DFT results

At the the Bethe-Salpeter equation (on r2SCAN's bands) level, monoclinic TiCoKO<sub>4</sub> in C2 shows a total oscillator strength of the first bright exciton of 0.21 per nm³, a height of the lowest singlet exciton above the lowest triplet of 613.9 meV, a best-polarised oscillator strength of the first bright exciton of 0.6 per nm³, a binding energy of the lowest singlet exciton by the Bethe-Salpeter equation of 1.557 eV, a height of the first bright exciton above the lowest singlet of 809 meV and a separation of the lowest singlet from the first that isn't dark of 716 meV.
According to the Bethe-Salpeter equation (on r2SCAN's bands), huanzalaite (magnesium tungstate) has a total oscillator strength of the first bright exciton of 1.34 per nm³, a height of the lowest singlet exciton above the lowest triplet of 280.8 meV, a best-polarised oscillator strength of the first bright exciton of 4.0 per nm³, a binding energy of the lowest singlet exciton by the Bethe-Salpeter equation of 1.190 eV, a height of the first bright exciton above the lowest singlet of 136 meV and a separation of the lowest singlet from the first that isn't dark of 136 meV.
According to the Bethe-Salpeter equation (on r2SCAN's bands), rhombohedral scandium iodide in R-3 has a total oscillator strength of the first bright exciton of 0.44 per nm³, a height of the lowest singlet exciton above the lowest triplet of 27.4 meV, a best-polarised oscillator strength of the first bright exciton of 0.7 per nm³, a binding energy of the lowest singlet exciton by the Bethe-Salpeter equation of 0.659 eV and a height of the first bright exciton above the lowest singlet of 46 meV.
At the the Bethe-Salpeter equation (on r2SCAN's bands) level, hexagonal LiAsF<sub>6</sub>·3H<sub>2</sub>O in P6<sub>3</sub>mc shows a total oscillator strength of the first bright exciton of 0.18 per nm³, a height of the lowest singlet exciton above the lowest triplet of 337.8 meV, a best-polarised oscillator strength of the first bright exciton of 0.6 per nm³, a binding energy of the lowest singlet exciton by the Bethe-Salpeter equation of 1.523 eV, a height of the first bright exciton above the lowest singlet of 136 meV and a separation of the lowest singlet from the first that isn't dark of 136 meV.
At the the Bethe-Salpeter equation (on r2SCAN's bands) level, monoclinic SnGeF<sub>4</sub> in P2<sub>1</sub> shows a total oscillator strength of the first bright exciton of 0.74 per nm³, a height of the lowest singlet exciton above the lowest triplet of 962.8 meV, a best-polarised oscillator strength of the first bright exciton of 2.2 per nm³, a binding energy of the lowest singlet exciton by the Bethe-Salpeter equation of 0.938 eV and a height of the first bright exciton above the lowest singlet of 0.000 meV.
According to the Bethe-Salpeter equation (on r2SCAN's bands), KMgRhF6 in Pnma has a total oscillator strength of the first bright exciton of 0.15 per nm³, a height of the lowest singlet exciton above the lowest triplet of 578.3 meV, a best-polarised oscillator strength of the first bright exciton of 0.5 per nm³, a binding energy of the lowest singlet exciton by the Bethe-Salpeter equation of 3.286 eV, a height of the first bright exciton above the lowest singlet of 2164 meV and a separation of the lowest singlet from the first that isn't dark of 2067 meV.
According to the Bethe-Salpeter equation (on r2SCAN's bands), rhombohedral scandium chloride in R-3 has a total oscillator strength of the first bright exciton of 2.50 per nm³, a height of the lowest singlet exciton above the lowest triplet of 52.0 meV, a binding energy of the lowest singlet exciton by the Bethe-Salpeter equation of 1.568 eV and a height of the first bright exciton above the lowest singlet of 141 meV.
According to the Bethe-Salpeter equation (on r2SCAN's bands), triclinic Sn<sub>2</sub>CaF<sub>6</sub> in P-1 has a total oscillator strength of the first bright exciton of 1.40 per nm³, a height of the lowest singlet exciton above the lowest triplet of 730.1 meV, a best-polarised oscillator strength of the first bright exciton of 4.2 per nm³, a binding energy of the lowest singlet exciton by the Bethe-Salpeter equation of 0.937 eV and a height of the first bright exciton above the lowest singlet of 358 meV.
At the the Bethe-Salpeter equation (on r2SCAN's bands) level, tetragonal strontium peroxide in I4/mmm shows a total oscillator strength of the first bright exciton of 0.12 per nm³, a height of the lowest singlet exciton above the lowest triplet of 1106.9 meV, a binding energy of the lowest singlet exciton by the Bethe-Salpeter equation of 1.812 eV and a height of the first bright exciton above the lowest singlet of 0.000 meV.
According to the Bethe-Salpeter equation (on r2SCAN's bands), orthorhombic BeGeN<sub>2</sub> in Pna2<sub>1</sub> has a total oscillator strength of the first bright exciton of 0.32 per nm³, a best-polarised oscillator strength of the first bright exciton of 1.0 per nm³, a binding energy of the lowest singlet exciton by the Bethe-Salpeter equation of 0.174 eV, a height of the first bright exciton above the lowest singlet of 0.000 meV and a separation of the lowest singlet from the first that isn't dark of 0.000 meV.
According to the Bethe-Salpeter equation (on r2SCAN's bands), monoclinic Hg<sub>2</sub>SbF<sub>7</sub> in C2/m has a total oscillator strength of the first bright exciton of 4.55 per nm³, a height of the lowest singlet exciton above the lowest triplet of 761.7 meV, a best-polarised oscillator strength of the first bright exciton of 13.7 per nm³, a binding energy of the lowest singlet exciton by the Bethe-Salpeter equation of 1.172 eV and a height of the first bright exciton above the lowest singlet of 0.000 meV.
At the the Bethe-Salpeter equation (on r2SCAN's bands) level, Cs2HgBr4 in Pnma shows a total oscillator strength of the first bright exciton of 0.81 per nm³, a height of the lowest singlet exciton above the lowest triplet of 499.3 meV, a best-polarised oscillator strength of the first bright exciton of 2.4 per nm³, a binding energy of the lowest singlet exciton by the Bethe-Salpeter equation of 0.901 eV, a height of the first bright exciton above the lowest singlet of 0.000 meV and a separation of the lowest singlet from the first that isn't dark of 0.000 meV.
According to the Bethe-Salpeter equation (on r2SCAN's bands), triclinic RbCO<sub>2</sub>N<sub>6</sub> in P-1 has a total oscillator strength of the first bright exciton of 0.43 per nm³, a height of the lowest singlet exciton above the lowest triplet of 654.7 meV, a best-polarised oscillator strength of the first bright exciton of 1.3 per nm³, a binding energy of the lowest singlet exciton by the Bethe-Salpeter equation of 2.278 eV and a separation of the first bright exciton from the lowest singlet of 371 meV.
At the the Bethe-Salpeter equation (on r2SCAN's bands) level, monoclinic BaHSCl in C2/m shows a total oscillator strength of the first bright exciton of 0.19 per nm³, a height of the lowest singlet exciton above the lowest triplet of 353.3 meV, a binding energy of the lowest singlet exciton by the Bethe-Salpeter equation of 1.520 eV and a height of the first bright exciton above the lowest singlet of 304 meV.
At the the Bethe-Salpeter equation (on r2SCAN's bands) level, Ba2Ge5Si3O18 in P-6 shows a total oscillator strength of the first bright exciton of 0.96 per nm³, a height of the lowest singlet exciton above the lowest triplet of 211.2 meV, a best-polarised oscillator strength of the first bright exciton of 1.4 per nm³, a binding energy of the lowest singlet exciton by the Bethe-Salpeter equation of 0.767 eV, a height of the first bright exciton above the lowest singlet of 355 meV and a separation of the lowest singlet from the first that isn't dark of 52 meV.
According to the Bethe-Salpeter equation (on r2SCAN's bands), double perovskite ReBa<sub>2</sub>LiO<sub>6</sub> in Fm-3m has a total oscillator strength of the first bright exciton of 1.18 per nm³, a height of the lowest singlet exciton above the lowest triplet of 476.2 meV, a best-polarised oscillator strength of the first bright exciton of 1.2 per nm³, a binding energy of the lowest singlet exciton by the Bethe-Salpeter equation of 1.085 eV, a height of the first bright exciton above the lowest singlet of 548 meV and a separation of the lowest singlet from the first that isn't dark of 548 meV.
At the the Bethe-Salpeter equation (on r2SCAN's bands) level, SbAsO4 in P21/m shows a total oscillator strength of the first bright exciton of 5.09 per nm³, a height of the lowest singlet exciton above the lowest triplet of 438.1 meV, a best-polarised oscillator strength of the first bright exciton of 15.3 per nm³, a binding energy of the lowest singlet exciton by the Bethe-Salpeter equation of 0.726 eV and a height of the first bright exciton above the lowest singlet of 0.000 meV.
At the the Bethe-Salpeter equation (on r2SCAN's bands) level, triclinic TaHg<sub>2</sub>OF<sub>5</sub> in P-1 shows a total oscillator strength of the first bright exciton of 4.67 per nm³, a height of the lowest singlet exciton above the lowest triplet of 853.2 meV, a best-polarised oscillator strength of the first bright exciton of 14.0 per nm³, a binding energy of the lowest singlet exciton by the Bethe-Salpeter equation of 0.814 eV, a height of the first bright exciton above the lowest singlet of 0.000 meV and a separation of the lowest singlet from the first that isn't dark of 0.000 meV.
According to the Bethe-Salpeter equation (on r2SCAN's bands), rhombohedral Na<sub>3</sub>PO<sub>3</sub>Se in R3c has a total oscillator strength of the first bright exciton of 2.56 per nm³, a height of the lowest singlet exciton above the lowest triplet of 573.3 meV, a best-polarised oscillator strength of the first bright exciton of 3.8 per nm³, a binding energy of the lowest singlet exciton by the Bethe-Salpeter equation of 1.120 eV, a height of the first bright exciton above the lowest singlet of 592 meV and a separation of the lowest singlet from the first that isn't dark of 92 meV.
At the the Bethe-Salpeter equation (on r2SCAN's bands) level, monoclinic N<sub>3</sub>H<sub>20</sub>Si<sub>4</sub>Cl<sub>3</sub> in P2 shows a total oscillator strength of the first bright exciton of 4.40 per nm³, a height of the lowest singlet exciton above the lowest triplet of 236.8 meV, a best-polarised oscillator strength of the first bright exciton of 13.2 per nm³, a binding energy of the lowest singlet exciton by the Bethe-Salpeter equation of 0.791 eV, a height of the first bright exciton above the lowest singlet of 64 meV and a separation of the lowest singlet from the first that isn't dark of 0.000 meV.
At the the Bethe-Salpeter equation (on r2SCAN's bands) level, triclinic InAsO<sub>4</sub>·H<sub>2</sub>O in P-1 shows a total oscillator strength of the first bright exciton of 0.14 per nm³, a best-polarised oscillator strength of the first bright exciton of 0.4 per nm³, a binding energy of the lowest singlet exciton by the Bethe-Salpeter equation of 0.547 eV and a height of the first bright exciton above the lowest singlet of 0.000 meV.
According to the Bethe-Salpeter equation (on r2SCAN's bands), tetragonal LiNaS in P4/nmm has a total oscillator strength of the first bright exciton of 3.26 per nm³, a height of the lowest singlet exciton above the lowest triplet of 57.2 meV, a best-polarised oscillator strength of the first bright exciton of 4.9 per nm³, a binding energy of the lowest singlet exciton by the Bethe-Salpeter equation of 0.365 eV, a height of the first bright exciton above the lowest singlet of 0.000 meV and a separation of the lowest singlet from the first that isn't dark of 0.000 meV.
At the the Bethe-Salpeter equation (on r2SCAN's bands) level, rhombohedral AgBa<sub>2</sub>O<sub>2</sub>Cl in R-3m shows a total oscillator strength of the first bright exciton of 0.35 per nm³, a height of the lowest singlet exciton above the lowest triplet of 128.2 meV, a best-polarised oscillator strength of the first bright exciton of 0.5 per nm³, a binding energy of the lowest singlet exciton by the Bethe-Salpeter equation of 1.052 eV, a height of the first bright exciton above the lowest singlet of 44 meV and a separation of the lowest singlet from the first that isn't dark of 44 meV.
At the the Bethe-Salpeter equation (on r2SCAN's bands) level, SbI3Cl8 in P-1 shows a total oscillator strength of the first bright exciton of 0.16 per nm³, a height of the lowest singlet exciton above the lowest triplet of 518.5 meV, a binding energy of the lowest singlet exciton by the Bethe-Salpeter equation of 0.967 eV and a height of the first bright exciton above the lowest singlet of 306 meV.